Simulation summary

crystal; system; method; d_O-Zr (new bond, product state) [angstrom]
hydroxylated monoclinic ZrO2(-111), with 4.5 bridging OH per nm²; "reaction C4H9O2* + H2O → C4H10O2 + OH* at a full inhibitor layer of butanal (bound by butanal + H* → C4H9O*; 3.0 per nm²), 1.33 nm² cell"; r²SCAN+rVV10; 2.07